Relaxed structures from a DFT study of W on Si's site near the interface of Si4O5N2 on Si(001)

They can include metastable forms and reference structures, such as a clean host or a free molecule. Learned potentials proposed many of the starting structures, and made any amorphous part.

A periodic cell (H6N22O54Si153W, charge -2, net moment 2 μB), relaxed in r2SCAN:
236
Lattice="11.5491 0 0 0 11.5491 0 -0.5436 -0.5228 28.8671" pbc="T T T"
O 1.096 4.017 -0.002
O 10.859 7.534 0.148
O 0.635 11.386 0.051
Si 9.485 3.927 0.395
O 3.431 11.288 0.355
O 5.136 6.03 0.617
Si 4.586 7.556 0.676
Si 5.067 11.241 0.656
Si 5.261 3.304 0.831
Si 2.369 3.694 0.961
Si 2.305 7.588 1.087
Si 9.447 7.632 1.069
Si 1.937 11.359 1.056
Si 9.69 1.816 1.659
O 5.615 8.071 1.825
Si 9.448 9.778 1.985
Si 5.583 1.468 2.126
Si 5.538 5.256 2.056
Si 9.485 5.577 2.11
Si 1.924 1.794 2.268
Si 1.968 5.612 2.285
Si 5.613 9.645 2.336
Si 1.776 9.459 2.371
Si 7.714 1.667 3.187
Si 11.399 1.831 3.371
Si 7.513 5.577 3.377
Si 11.441 5.568 3.45
Si 11.262 9.442 3.476
Si 7.663 9.554 3.488
Si 3.794 1.704 3.644
Si 3.825 5.616 3.658
Si 3.695 9.566 3.709
Si 7.578 3.603 4.683
Si 11.42 3.676 4.834
Si 7.526 7.543 4.76
Si 11.398 7.516 4.82
Si 11.397 11.419 4.762
Si 7.629 11.455 4.81
Si 3.778 3.663 4.947
Si 3.776 7.57 4.957
Si 3.704 11.427 5.06
Si 5.735 3.643 6.213
Si 1.79 3.668 6.224
Si 9.465 3.679 6.152
Si 1.772 7.526 6.203
Si 9.456 7.515 6.156
Si 1.706 11.426 6.235
Si 5.718 11.417 6.232
Si 9.52 11.434 6.189
Si 5.705 7.543 6.257
Si 9.464 5.606 7.54
Si 1.751 9.473 7.538
Si 9.485 9.472 7.513
Si 1.763 1.768 7.604
Si 5.674 1.753 7.604
Si 9.493 1.778 7.57
Si 1.785 5.61 7.577
Si 5.681 5.589 7.571
Si 5.686 9.485 7.582
Si 3.716 1.746 8.921
Si -0.156 5.613 8.928
Si 3.73 5.603 8.926
Si -0.152 9.481 8.907
Si 3.693 9.488 8.874
Si 7.595 9.492 8.936
Si 7.581 1.746 8.954
Si -0.146 1.77 8.956
Si 7.575 5.614 8.953
Si 3.694 7.579 10.249
Si -0.144 -0.166 10.316
Si 3.692 -0.175 10.288
Si 7.564 -0.163 10.342
Si -0.141 3.683 10.301
Si 3.708 3.659 10.276
Si 7.553 3.671 10.286
Si -0.141 7.576 10.268
Si 7.568 7.569 10.284
Si 1.796 3.646 11.649
Si 9.468 3.635 11.625
Si 5.625 3.678 11.636
Si 1.78 7.548 11.645
Si 5.614 7.649 11.607
Si 9.497 7.596 11.628
Si 1.793 -0.175 11.689
Si 5.594 -0.165 11.669
Si 9.493 -0.157 11.697
Si 9.508 5.607 12.847
Si 5.56 5.689 12.854
Si 5.58 1.753 13.023
Si 1.775 5.583 12.965
Si 1.764 1.746 13.07
Si 9.467 1.756 13.07
Si 1.829 9.449 13.067
Si 5.635 9.513 13.11
Si 9.471 9.484 13.076
Si 7.54 5.769 14.048
Si -0.192 5.432 14.262
Si 3.71 5.675 14.315
Si 7.496 1.723 14.389
Si 3.691 1.809 14.445
Si -0.125 9.4 14.388
Si -0.166 1.704 14.457
Si 3.728 9.453 14.527
Si 7.573 9.615 14.515
Si 7.339 3.857 15.296
Si -0.115 7.358 15.539
Si 7.54 7.543 15.596
Si 3.616 3.808 15.749
Si -0.174 -0.264 15.794
Si 3.739 -0.108 15.82
Si -0.254 3.61 15.852
Si 3.736 7.475 15.883
Si 7.619 -0.027 16.053
Si 9.072 3.858 16.764
Si 5.624 4.448 16.794
Si 9.494 7.088 16.786
Si 5.785 6.795 16.945
Si 1.687 6.884 16.943
Si 1.745 0.159 17.026
H 1.722 1.658 17.052
Si 1.709 4.382 17.068
Si 5.576 -0.051 17.317
Si 9.68 -0.069 17.435
N 9.29 5.431 17.427
O 8.299 2.763 17.802
O 1.356 7.85 18.247
O 5.35 10.106 18.228
O 6.027 3.952 18.348
N 5.637 1.336 18.44
N 9.774 7.638 18.433
O 10.269 1.107 18.454
O 6.284 6.968 18.508
O 9.458 10.238 18.464
Si 6.885 2.599 18.605
O 1.995 3.72 18.557
Si 9.699 6.009 18.961
Si 1.832 -0.056 19.364
Si 9.375 8.944 19.432
O 11.13 5.446 19.473
N 3.545 -0.107 19.632
O 3.389 8.669 19.586
Si 4.409 9.935 19.566
Si 1.779 8.378 19.71
Si 4.527 1.315 19.805
N 1.036 1.496 19.934
Si 7.131 7.056 19.89
Si 10.855 1.341 19.963
Si 1.919 3.043 20.03
N 7.786 8.662 20.017
O 7.364 2.323 20.116
N 8.48 5.925 20.134
N 1.164 9.999 20.08
N 3.476 2.525 20.58
O 10.083 2.546 20.731
O 1.334 7.104 20.701
O 7.531 -0.31 20.798
Si 0.431 5.694 20.84
O 10.344 9.064 20.786
O 5.392 9.693 20.825
O 10.571 0.033 20.864
H 6.129 6.828 20.931
O 1.318 4.29 20.979
Si 6.997 9.734 21.075
Si 7.025 1.175 21.233
Si -0.134 10.243 21.194
N 5.348 1.147 21.363
Si 8.998 5.648 21.747
N 10.734 5.841 22.047
H 2.879 0.541 22.107
Si 3.865 1.623 22.091
Si 9.25 2.67 22.144
O 8.61 4.147 22.212
O 8.006 1.65 22.422
O 8.062 6.695 22.554
O 7.295 9.267 22.607
O 0.491 10.49 22.683
O 10.293 2.356 23.318
Si 7.2 7.815 23.332
O 5.609 7.434 23.374
O 3.937 2.083 23.653
Si 10.949 6.142 23.742
H 1.109 4.577 23.889
O 10.858 7.743 24.004
Si 0.987 10.964 24.191
O 3.19 8.111 24.338
O 2.504 -0.013 24.385
H 7.047 4.403 24.372
N 0.833 5.432 24.357
O 9.597 5.584 24.463
O 0.079 0.644 24.714
Si 4.667 7.527 24.695
Si 10.419 1.71 24.796
Si 3.566 1.095 24.943
N 7.805 7.766 24.928
N 0.856 9.533 25.106
O 9.746 9.951 25.116
N 7.077 4.984 25.197
Si 10.871 8.798 25.243
O 9.1 0.928 25.316
O 4.896 0.323 25.442
O 4.56 6.043 25.382
Si 8.352 6.115 25.362
Si 2.161 8.539 25.547
O 10.669 3 25.73
N 5.339 8.634 25.819
Si 1.256 5.581 26.041
Si 7.021 8.848 26.038
N 7.25 10.565 25.954
Si 8.893 11.024 26.011
O 3.001 2.022 26.144
Si 5.702 5.185 26.195
O 1.744 7.123 26.209
O 2.399 4.512 26.513
Si 5.945 -0.058 26.648
O 10.747 8.032 26.644
O 2.938 9.416 26.651
N 5.081 3.704 26.808
N -0.119 5.373 27.02
N 8.807 6.204 26.988
Si 3.386 3.34 27.063
Si 4.432 9.129 27.18
O 6.505 1.325 27.283
O 6.245 6.081 27.441
Si 10.392 6.644 27.437
O 9.387 10.943 27.55
W 10.857 3.468 27.557
O 7.394 8.424 27.556
O 10.766 1.525 27.852
Si 6.144 2.8 27.906
N 5.136 10.547 27.87
Si 7.573 6.851 28.011
O 4.338 7.919 28.232
O 7.557 3.486 28.31
Si 10.282 0.206 28.646
H 1.211 7.107 28.59
N 3.195 2.992 28.766

A periodic cell (H6N22O54Si153W, charge +1, net moment 1 μB), relaxed in r2SCAN:
236
Lattice="11.5491 0 0 0 11.5491 0 -0.5436 -0.5228 28.8671" pbc="T T T"
O 10.931 7.298 0.183
O 3.282 11.318 0.327
O 0.373 11.354 0.331
Si 2.161 3.26 0.372
Si 10.275 11.384 0.525
O 5.003 6.024 0.552
Si 4.527 7.57 0.626
Si 4.933 11.244 0.62
Si 9.262 3.66 0.693
Si 5.208 3.266 0.787
O 1.438 4.746 0.783
Si 9.47 7.429 1.012
Si 2.243 7.782 1.026
Si 1.831 11.367 1.142
O 5.549 8.059 1.798
Si 9.454 1.669 1.932
Si 5.374 5.236 1.99
Si 9.53 9.554 1.981
Si 5.47 1.453 2.123
Si 1.62 5.817 2.099
Si 1.808 1.845 2.221
Si 9.345 5.485 2.208
Si 5.521 9.646 2.277
Si 1.796 9.515 2.465
Si 7.508 1.674 3.346
Si 11.319 1.88 3.419
Si 7.325 5.582 3.373
Si 7.587 9.635 3.402
Si 3.56 5.548 3.471
Si 11.292 5.63 3.51
Si 3.679 1.739 3.612
Si 11.299 9.484 3.552
Si 3.698 9.569 3.761
Si 7.451 3.652 4.739
Si 7.459 7.584 4.693
Si 11.336 -0.072 4.808
Si 3.652 3.693 4.909
Si 11.345 3.723 4.874
Si 3.651 7.501 4.867
Si 11.291 7.552 4.88
Si 7.532 11.441 4.868
Si 3.621 -0.086 5.051
Si 9.445 -0.093 6.213
Si 1.713 3.688 6.247
Si 5.6 3.682 6.216
Si 9.374 3.711 6.169
Si 1.703 7.539 6.202
Si 5.6 7.542 6.177
Si 9.341 7.55 6.172
Si 1.649 -0.107 6.261
Si 5.615 11.425 6.255
Si 1.686 9.482 7.545
Si 9.405 9.495 7.533
Si 1.699 1.786 7.621
Si 5.597 1.779 7.603
Si 9.42 1.808 7.583
Si 1.718 5.632 7.589
Si 5.617 5.628 7.561
Si 9.388 5.635 7.554
Si 5.575 9.468 7.557
Si 3.654 1.762 8.931
Si 3.671 5.638 8.926
Si 11.328 5.636 8.934
Si 3.62 9.495 8.885
Si 7.498 9.501 8.92
Si 11.331 9.489 8.91
Si 7.506 1.773 8.955
Si 11.338 1.787 8.963
Si 7.504 5.635 8.957
Si 3.641 -0.162 10.289
Si 11.353 -0.155 10.315
Si 7.495 -0.149 10.327
Si -0.193 3.702 10.301
Si 3.665 3.684 10.27
Si 7.5 3.692 10.287
Si -0.191 7.592 10.278
Si 3.637 7.599 10.266
Si 7.51 7.591 10.284
Si 1.754 3.665 11.642
Si 5.579 3.694 11.637
Si 9.42 3.652 11.622
Si 9.444 7.613 11.63
Si 5.565 7.669 11.614
Si 1.746 -0.165 11.689
Si 5.544 -0.15 11.671
Si 9.434 -0.149 11.683
Si 1.729 7.564 11.664
Si 9.467 5.622 12.845
Si 5.524 5.705 12.851
Si 5.552 1.768 13.023
Si 1.745 5.593 12.969
Si 1.737 1.76 13.062
Si 9.431 1.767 13.055
Si 1.792 9.47 13.083
Si 5.604 9.53 13.115
Si 9.436 9.5 13.075
Si 7.503 5.785 14.045
Si -0.224 5.446 14.248
Si 3.687 5.679 14.314
Si -0.193 1.714 14.438
Si 7.472 1.733 14.383
Si 3.667 1.818 14.441
Si -0.163 9.429 14.399
Si 3.704 9.463 14.53
Si 7.549 9.629 14.516
Si 7.326 3.868 15.287
Si -0.129 7.372 15.523
Si 7.522 7.555 15.596
Si -0.185 -0.228 15.811
Si 3.74 -0.097 15.817
Si -0.264 3.619 15.828
Si 3.614 3.812 15.751
Si 3.733 7.479 15.877
Si 7.629 -0.01 16.052
Si 9.075 3.866 16.738
Si 5.626 4.448 16.809
Si 9.486 7.088 16.77
Si 1.683 6.882 16.921
Si 1.752 0.186 17.018
H 1.732 1.685 17.03
Si 5.778 6.801 16.959
Si 1.702 4.378 17.057
Si 5.595 -0.044 17.302
N 9.295 5.432 17.409
Si 9.687 -0.03 17.482
O 8.32 2.76 17.766
O 1.375 7.843 18.226
O 5.386 10.111 18.209
N 5.673 1.346 18.414
O 6.059 3.954 18.353
N 9.779 7.638 18.408
O 10.25 1.124 18.542
O 1.979 3.718 18.544
O 6.284 6.972 18.519
O 9.474 10.242 18.464
Si 6.923 2.599 18.599
Si 9.716 6.01 18.941
Si 1.861 -0.05 19.349
Si 9.392 8.937 19.415
O 11.148 5.447 19.458
Si 4.446 9.94 19.548
N 3.578 -0.102 19.604
O 3.433 8.667 19.555
Si 1.825 8.376 19.677
Si 4.562 1.321 19.768
Si 7.148 7.057 19.889
Si 10.887 1.325 20.04
N 1.063 1.489 19.952
Si 1.94 3.041 20.019
N 7.809 8.66 20.019
N 1.2 9.992 20.035
O 7.44 2.311 20.099
N 8.504 5.924 20.125
N 3.509 2.531 20.546
O 1.379 7.105 20.677
O 7.586 -0.307 20.816
Si 0.472 5.704 20.808
O 10.383 9.02 20.753
O 5.425 9.707 20.817
O 10.623 -0.005 20.915
O 10.178 2.504 20.914
O 1.348 4.297 20.972
H 6.17 6.824 20.953
Si 7.03 9.742 21.071
Si 7.076 1.183 21.227
Si -0.089 10.188 21.155
N 5.394 1.159 21.32
Si 9.044 5.647 21.723
Si 3.908 1.619 22.039
N 10.78 5.874 22.03
H 2.913 0.543 22.065
O 8.649 4.165 22.235
Si 9.273 2.68 22.269
O 8.02 1.655 22.457
O 8.153 6.697 22.577
O 7.338 9.272 22.61
O 0.566 10.343 22.644
Si 7.275 7.819 23.32
O 5.693 7.406 23.378
O 4.007 2.04 23.615
O 10.186 2.483 23.59
H 1.28 4.739 23.744
Si 10.993 6.181 23.71
O 10.825 7.759 24.085
Si 1.042 10.887 24.111
O 2.554 -0.081 24.318
H 7.115 4.41 24.327
N 0.909 5.496 24.305
O 3.278 8.114 24.31
O 9.708 5.534 24.483
O 0.083 0.55 24.569
Si 4.747 7.518 24.68
Si 3.628 1.017 24.855
Si 10.529 1.659 24.926
N 7.886 7.757 24.928
N 0.913 9.502 25.105
N 7.153 4.971 25.167
Si 8.437 6.095 25.318
Si 10.937 8.791 25.336
O 4.944 0.252 25.407
O 4.62 6.032 25.382
O 9.823 9.95 25.433
Si 2.251 8.549 25.509
O 9.258 0.945 25.633
N 5.419 8.618 25.821
Si 1.429 5.612 25.936
O -0.427 2.721 26.012
Si 7.099 8.835 26.035
N 7.302 10.559 26.029
O 3.058 1.949 26.051
Si 5.775 5.16 26.157
O 1.91 7.119 26.21
Si 8.926 11.034 26.257
O 2.434 4.418 26.418
Si 5.952 -0.085 26.649
O 3.005 9.443 26.61
O 10.908 7.983 26.738
N 5.146 3.677 26.768
Si 3.468 3.255 26.937
N 0.119 5.385 27.046
N 8.925 6.146 26.955
Si 4.479 9.116 27.156
O 6.506 1.299 27.287
O 6.33 6.012 27.438
Si 10.492 6.587 27.44
W -0.111 3.566 27.643
O 7.491 8.373 27.552
Si 6.142 2.761 27.911
N 5.116 10.544 27.886
O 9.223 11.02 27.856
Si 7.66 6.79 27.951
O 4.355 7.885 28.179
O 7.562 3.398 28.416
H 1.151 7.498 28.547
N 3.212 2.86 28.621
O 10.08 2.867 28.615

A periodic cell (H6N22O54Si153W, charge +2), relaxed in HSE06:
236
Lattice="11.5491 0 0 0 11.5491 0 -0.5436 -0.5228 28.8671" pbc="T T T"
O 10.892 7.288 0.175
O 3.279 11.317 0.336
O 0.371 11.357 0.338
Si 2.211 3.187 0.388
Si 10.276 11.377 0.544
O 4.983 6.015 0.554
Si 4.517 7.562 0.631
Si 4.929 11.231 0.62
Si 9.209 3.732 0.732
O 1.485 4.708 0.651
Si 5.221 3.254 0.797
Si 9.432 7.447 1.007
Si 2.229 7.764 1.021
Si 1.829 11.344 1.144
O 5.534 8.048 1.803
Si 9.485 1.696 1.908
Si 5.351 5.234 1.993
Si 1.606 5.776 2.046
Si 9.521 9.561 1.999
Si 5.484 1.438 2.123
Si 1.809 1.812 2.25
Si 9.286 5.529 2.249
Si 5.509 9.634 2.28
Si 1.784 9.493 2.469
Si 7.527 1.689 3.331
Si 11.315 1.881 3.432
Si 7.276 5.594 3.407
Si 7.573 9.637 3.407
Si 3.531 5.526 3.456
Si 11.283 5.605 3.483
Si 3.701 1.733 3.618
Si 11.292 9.474 3.559
Si 3.689 9.558 3.761
Si 7.445 3.652 4.745
Si 7.444 7.595 4.71
Si 11.334 -0.081 4.811
Si 3.645 3.687 4.911
Si 11.341 3.722 4.878
Si 3.636 7.488 4.859
Si 11.295 7.532 4.868
Si 7.54 11.451 4.859
Si 3.618 11.453 5.051
Si 9.444 -0.096 6.214
Si 1.71 3.686 6.25
Si 5.595 3.679 6.22
Si 9.369 3.71 6.171
Si 1.697 7.53 6.202
Si 5.583 7.539 6.18
Si 9.342 7.537 6.164
Si 5.618 11.429 6.246
Si 1.647 -0.108 6.261
Si 1.684 9.478 7.54
Si 9.41 9.486 7.525
Si 1.696 1.783 7.622
Si 5.591 1.776 7.603
Si 9.42 1.804 7.582
Si 1.718 5.629 7.592
Si 5.614 5.627 7.562
Si 9.388 5.632 7.556
Si 5.57 9.471 7.551
Si 3.651 1.759 8.93
Si 3.671 5.637 8.928
Si 11.328 5.634 8.935
Si 3.618 9.497 8.881
Si 7.499 9.495 8.91
Si 11.332 9.487 8.907
Si 7.505 1.77 8.951
Si 11.336 1.784 8.964
Si 7.503 5.634 8.957
Si -0.194 -0.158 10.313
Si 3.641 -0.164 10.288
Si 7.498 -0.154 10.319
Si -0.191 3.7 10.299
Si 3.667 3.682 10.267
Si 7.503 3.689 10.282
Si -0.188 7.591 10.276
Si 3.64 7.602 10.263
Si 7.512 7.59 10.281
Si 1.757 3.666 11.639
Si 5.583 3.69 11.631
Si 9.422 3.651 11.618
Si 9.448 7.616 11.626
Si 5.568 7.67 11.61
Si 1.747 -0.165 11.688
Si 5.548 -0.153 11.666
Si 9.437 -0.151 11.678
Si 1.732 7.567 11.662
Si 9.474 5.623 12.836
Si 5.529 5.702 12.839
Si 5.559 1.766 13.016
Si 9.436 1.766 13.049
Si 1.752 5.595 12.963
Si 1.743 1.762 13.057
Si 1.795 9.471 13.085
Si 5.61 9.53 13.112
Si 9.441 9.501 13.073
Si 7.507 5.784 14.031
Si -0.217 5.452 14.24
Si 3.697 5.675 14.305
Si -0.187 1.719 14.431
Si 7.48 1.732 14.377
Si 3.674 1.819 14.433
Si -0.16 9.435 14.402
Si 3.711 9.462 14.526
Si 7.555 9.63 14.514
Si 7.336 3.87 15.277
Si -0.12 7.373 15.522
Si 7.53 7.548 15.582
Si 3.626 3.812 15.742
Si -0.178 -0.215 15.81
Si 3.748 -0.094 15.809
Si -0.255 3.628 15.815
Si 3.748 7.471 15.864
Si 7.638 -0.006 16.048
Si 9.084 3.869 16.73
Si 5.64 4.445 16.8
Si 9.49 7.079 16.76
Si 1.7 6.876 16.907
Si 1.762 0.206 17.006
H 1.744 1.706 17.003
Si 1.713 4.378 17.043
Si 5.792 6.796 16.951
Si 5.602 -0.036 17.296
N 9.306 5.43 17.412
Si 9.696 -0.014 17.488
O 8.329 2.756 17.749
O 1.41 7.826 18.223
O 5.389 10.123 18.201
O 6.071 3.947 18.341
N 5.688 1.349 18.409
N 9.77 7.64 18.396
O 1.978 3.725 18.535
O 6.303 6.977 18.509
O 9.487 10.247 18.453
O 10.25 1.127 18.569
Si 6.939 2.598 18.59
Si 9.719 6.019 18.939
Si 1.875 -0.038 19.337
Si 9.402 8.945 19.4
O 11.145 5.463 19.471
Si 4.455 9.954 19.54
N 3.59 -0.088 19.597
O 3.45 8.678 19.559
Si 1.847 8.376 19.666
Si 4.577 1.332 19.756
N 1.077 1.496 19.949
Si 7.161 7.074 19.879
Si 1.949 3.051 20.007
N 7.823 8.675 20.016
N 1.222 9.995 20.021
Si 10.905 1.321 20.057
O 7.467 2.308 20.09
N 8.513 5.94 20.132
N 3.517 2.538 20.535
O 1.389 7.115 20.677
O 10.404 9.019 20.73
Si 0.485 5.716 20.804
O 5.436 9.728 20.807
O 7.6 -0.3 20.85
O 10.652 -0.013 20.923
H 6.183 6.849 20.948
O 10.222 2.479 20.984
O 1.359 4.309 20.964
Si 7.036 9.751 21.067
Si -0.067 10.177 21.135
Si 7.092 1.198 21.226
N 5.409 1.183 21.308
Si 9.054 5.653 21.721
Si 3.919 1.626 22.018
N 10.792 5.882 22.04
H 2.935 0.541 22.055
O 8.687 4.169 22.25
Si 9.291 2.682 22.308
O 8.03 1.671 22.468
O 8.149 6.676 22.598
O 7.32 9.257 22.603
O 0.577 10.322 22.637
Si 7.255 7.808 23.304
O 5.676 7.388 23.38
O 4.012 2.039 23.6
O 10.164 2.507 23.686
H 1.312 4.787 23.749
Si 10.98 6.186 23.714
O 10.817 7.763 24.088
Si 1.058 10.864 24.091
O 2.555 -0.086 24.303
H 7.084 4.428 24.312
N 0.881 5.481 24.345
O 3.257 8.088 24.322
O 9.705 5.546 24.507
O 0.097 0.532 24.564
Si 4.733 7.506 24.678
Si 3.631 1.015 24.828
N 7.862 7.762 24.918
Si 10.546 1.611 24.951
N 0.913 9.492 25.106
N 7.133 4.975 25.161
Si 8.409 6.11 25.3
Si 10.933 8.791 25.331
O 4.931 0.25 25.407
O 4.594 6.021 25.386
Si 2.244 8.535 25.521
O 9.818 9.945 25.455
O 9.294 0.938 25.706
N 5.399 8.614 25.816
O 3.047 1.958 26.015
Si 1.414 5.613 25.958
Si 7.077 8.837 26.022
N 7.293 10.561 26.031
O -0.325 2.618 26.143
Si 5.759 5.16 26.152
O 1.907 7.104 26.24
Si 8.917 11.014 26.287
O 2.315 4.356 26.52
Si 5.936 -0.088 26.646
O 2.992 9.425 26.622
O 10.912 7.969 26.727
N 5.123 3.679 26.767
Si 3.461 3.227 26.937
N 8.883 6.162 26.943
N 0.067 5.379 27.059
Si 4.471 9.108 27.16
O 6.483 1.3 27.278
O 6.307 6.003 27.439
Si 10.43 6.61 27.435
O 7.458 8.377 27.54
W -0.057 3.593 27.642
Si 6.129 2.757 27.905
Si 7.624 6.801 27.942
N 5.105 10.539 27.883
O 9.206 10.99 27.882
O 4.348 7.888 28.192
O 7.556 3.383 28.404
H 1.128 7.483 28.548
N 3.231 2.792 28.608
O 10.092 3.264 28.648

A periodic cell (H6N22O54Si153W, charge +2), relaxed in HSE06:
236
Lattice="11.5491 0 0 0 11.5491 0 -0.5436 -0.5228 28.8671" pbc="T T T"
O 10.917 7.33 0.177
O 3.306 11.335 0.329
O 0.4 11.396 0.315
Si 10.306 11.43 0.504
O 5.145 6.022 0.604
Si 4.946 11.247 0.637
Si 4.587 7.539 0.665
Si 9.141 3.812 0.769
Si 5.199 3.276 0.859
Si 2.312 3.566 0.852
Si 9.459 7.476 1.024
Si 2.293 7.584 1.048
Si 1.855 11.348 1.13
O 5.587 8.078 1.825
Si 9.553 1.746 1.892
Si 9.551 9.603 1.984
Si 5.471 5.245 2.052
Si 1.815 5.551 2.105
Si 5.482 1.444 2.157
Si 1.858 1.784 2.314
Si 9.38 5.57 2.296
Si 5.536 9.661 2.297
Si 1.814 9.424 2.392
Si 7.562 1.716 3.315
Si 7.61 9.664 3.409
Si 11.359 1.863 3.467
Si 7.372 5.614 3.46
Si 11.412 5.554 3.483
Si 11.339 9.459 3.53
Si 3.681 5.563 3.559
Si 3.727 1.713 3.69
Si 3.692 9.561 3.746
Si 7.498 7.626 4.731
Si 7.497 3.653 4.768
Si 11.356 7.51 4.84
Si 11.366 11.439 4.814
Si 7.582 -0.074 4.857
Si 11.379 3.702 4.909
Si 3.704 7.524 4.903
Si 3.71 3.683 4.955
Si 3.651 11.425 5.084
Si 9.481 -0.108 6.218
Si 9.41 3.701 6.196
Si 1.739 7.535 6.208
Si 9.407 7.534 6.158
Si 5.644 7.562 6.211
Si 1.754 3.683 6.268
Si 5.651 3.672 6.251
Si 1.673 11.431 6.276
Si 5.662 11.418 6.254
Si 9.447 9.477 7.53
Si 1.727 1.777 7.632
Si 5.63 1.762 7.616
Si 9.457 1.79 7.592
Si 1.747 5.631 7.598
Si 5.653 5.631 7.573
Si 9.42 5.633 7.561
Si 1.711 9.473 7.555
Si 5.623 9.479 7.582
Si 3.682 1.752 8.935
Si 3.701 5.636 8.929
Si 11.356 5.633 8.94
Si 3.65 9.496 8.886
Si 7.545 9.488 8.929
Si 11.36 9.485 8.918
Si 7.54 1.755 8.96
Si 11.368 1.779 8.973
Si 7.537 5.633 8.965
Si -0.172 -0.162 10.321
Si 3.662 -0.168 10.293
Si 7.529 -0.161 10.332
Si -0.171 3.697 10.302
Si 3.688 3.679 10.265
Si 7.525 3.682 10.28
Si -0.171 7.587 10.282
Si 3.663 7.596 10.263
Si 7.536 7.583 10.293
Si 9.439 3.645 11.618
Si 1.775 3.66 11.636
Si 5.602 3.685 11.626
Si 9.467 7.608 11.635
Si 5.586 7.663 11.612
Si 1.766 -0.17 11.691
Si 5.569 -0.162 11.665
Si 9.46 -0.154 11.688
Si 1.751 7.559 11.657
Si 9.483 5.614 12.838
Si 5.539 5.693 12.838
Si 5.567 1.761 13.009
Si 1.758 5.587 12.96
Si 1.75 1.758 13.056
Si 9.445 1.764 13.052
Si 1.809 9.462 13.075
Si 5.619 9.523 13.11
Si 9.45 9.495 13.075
Si 7.515 5.775 14.03
Si -0.212 5.435 14.239
Si 3.7 5.67 14.296
Si -0.183 1.713 14.43
Si 7.481 1.727 14.371
Si 3.681 1.814 14.424
Si -0.147 9.416 14.386
Si 3.716 9.458 14.519
Si 7.556 9.626 14.51
Si 7.329 3.861 15.275
Si -0.124 7.361 15.512
Si 7.525 7.545 15.575
Si 3.615 3.807 15.73
Si -0.181 -0.238 15.784
Si 3.742 -0.098 15.799
Si -0.266 3.615 15.823
Si 3.741 7.468 15.851
Si 7.616 -0.01 16.041
Si 9.065 3.859 16.738
Si 9.482 7.076 16.748
Si 5.621 4.448 16.781
Si 5.778 6.796 16.934
Si 1.694 6.865 16.893
Si 1.75 0.209 16.983
H 1.73 1.708 16.976
Si 1.705 4.373 17.035
Si 5.577 -0.035 17.304
Si 9.676 -0.047 17.436
N 9.287 5.428 17.404
O 8.298 2.759 17.769
O 1.396 7.81 18.209
O 5.36 10.125 18.21
O 6.032 3.953 18.328
N 5.644 1.349 18.422
N 9.756 7.641 18.386
O 9.451 10.239 18.431
O 10.25 1.098 18.496
O 1.976 3.737 18.535
O 6.27 6.978 18.498
Si 6.893 2.604 18.587
Si 9.693 6.022 18.927
Si 1.847 -0.036 19.308
Si 9.373 8.945 19.385
O 11.115 5.46 19.464
Si 4.423 9.951 19.545
N 3.552 -0.094 19.607
Si 1.815 8.375 19.649
O 3.419 8.675 19.561
Si 4.529 1.329 19.774
N 1.047 1.502 19.914
Si 7.129 7.079 19.864
Si 10.876 1.318 19.986
Si 1.918 3.055 20.001
N 7.794 8.676 20.001
N 1.181 9.996 19.975
O 7.386 2.324 20.098
N 8.483 5.954 20.116
N 3.476 2.538 20.555
O 1.351 7.121 20.668
O 10.368 9.039 20.721
O 7.547 -0.298 20.819
O 10.121 2.5 20.816
Si 0.453 5.72 20.794
O 5.403 9.713 20.811
O 10.639 0.011 20.908
H 6.158 6.853 20.941
O 1.322 4.31 20.961
Si 7.004 9.747 21.054
Si -0.087 10.19 21.105
Si 7.018 1.186 21.211
N 5.345 1.163 21.333
Si 9.021 5.666 21.702
Si 3.863 1.634 22.049
N 10.757 5.887 22.029
H 2.867 0.56 22.085
Si 9.212 2.68 22.152
O 8.637 4.175 22.195
O 7.969 1.674 22.429
O 8.129 6.678 22.602
O 7.308 9.262 22.592
O 0.605 10.307 22.592
Si 7.238 7.818 23.303
O 5.66 7.401 23.385
O 10.156 2.429 23.452
O 3.951 2.063 23.634
H 1.32 4.814 23.689
Si 10.953 6.177 23.702
O 10.793 7.748 24.102
Si 1.06 10.853 24.054
H 7.086 4.409 24.347
N 0.863 5.469 24.311
O 3.253 8.085 24.336
O 2.521 -0.044 24.354
O 0.031 0.477 24.476
O 9.686 5.528 24.509
Si 10.441 1.54 24.726
Si 4.731 7.507 24.695
Si 3.594 1.062 24.894
N 7.842 7.766 24.919
N 0.91 9.493 25.077
N 7.135 4.959 25.194
Si 8.394 6.119 25.303
Si 10.93 8.803 25.319
O 4.909 0.29 25.437
O 4.606 6.024 25.397
O 9.799 9.94 25.433
Si 2.235 8.542 25.524
O 9.213 0.919 25.554
O -0.483 2.677 25.795
N 5.387 8.616 25.836
Si 1.432 5.613 25.907
Si 7.063 8.84 26.035
N 7.273 10.563 26.038
O 3.033 1.978 26.123
Si 5.753 5.154 26.181
O 1.854 7.113 26.224
Si 8.897 11.023 26.245
O 2.394 4.439 26.456
O 2.978 9.413 26.642
Si 5.924 -0.073 26.663
O 10.928 8.019 26.74
N 5.096 3.69 26.816
N 8.9 6.193 26.94
Si 3.419 3.284 27.033
N 0.016 5.371 26.993
Si 4.461 9.109 27.184
O 6.489 1.312 27.303
W -0.424 3.61 27.313
O 6.323 6.027 27.437
Si 10.434 6.672 27.444
O 7.473 8.389 27.55
O 9.252 -0.468 27.829
Si 6.052 2.742 27.949
N 5.107 10.543 27.893
Si 7.635 6.813 27.958
O 4.351 7.89 28.22
O 0.731 2.806 28.365
O 9.754 3.568 28.383
H 1.221 7.227 28.55
O 7.387 3.436 28.557
N 3.188 2.986 28.745
